Simulation summary

Mg2ZnO3 (space group Immm), +2% biaxial strain in the (010) plane
functional: PBE+D3
computed lowest direct band-gap energy E_dir: 3.085 eV

antifluorite Mg2C, -3.6% uniaxial strain parallel to [001]
functional: GGA-PBEsol
mass density: 2.615 g/cm3
mean NN distance: 2.322 Å
shortest C–neighbor distance in the first coordination shell: 2.322 Å
distance from C to its farthest first-shell neighbor: 2.322 Å
strain averaged over the two transverse directions: 0.061 %
experimental value: unstrained Mg2C (cubic, Fm-3m): density = 2.503 g/cm³

Ag4CuPdIn2 (space group Pmm2, No. 25)
functional: vdW-DF-C09
formation energy: -0.09 eV atom⁻¹

Ru4Cu3Al3 (space group C2/m, No. 12), +3% biaxial (001) strain at constant perpendicular cell length
functional: DFT-LDA
density of electronic states g(E) within roughly 0.2 eV on either side of the Fermi level: 0.885 states/eV per atom

Si2GeN4 (space group P1, No. 1), uniaxial [010] strain of +1%, laterally clamped
functional: r²SCAN
strain energy per atom: 1.299 meV/atom
uniaxial normal stress (compression negative): 3.760 GPa

3C-SiC (space group F-43m)
functional: GGA-PBEsol
a: 4.359 Å
mass density: 3.215 g/cm3
mean NN distance: 1.888 Å
experimental value: a = 4.36 Å (3C, 300 K), density = 3.2 g/cm³ (cubic, 298 K)

Hf2CN (space group R-3m), -1% biaxial strain in the (0001) plane
functional: GGA-PBEsol
cell volume per atom: 11.6 Å³ per atom

BAlNP (space group R3m), +1% biaxial strain in the (0001) plane
functional: GW (G₀W₀@PBE)
computed E_gap: 1.79 eV